Calculated properties

| Crystal | Symmetry | Functional | Result |
|---|---|---|---|
| orthorhombic MoNb₅ | Cmmm, No. 65 | hybrid DFT (HSE06) | density of states within about 0.4 eV of the Fermi level 0.879 states/eV per atom; highest zone-centre vibration of the computed cell 244.5 cm⁻¹ |
| TiSn5In2O2 | I4/mmm | DFT (LDA) | density of states within about 0.4 eV of the Fermi level 0.539 states/eV per atom |
| monoclinic AlInTe₂ | C2/m, No. 12 | DFT (LDA) | density of states within about 0.4 eV of the Fermi level 0.318 states/eV per atom |
| hexagonal barium disilicide | P6₃/mmc, No. 194 | r²SCAN+SOC | density of states within about 0.4 eV of the Fermi level 0.269 states/eV per atom |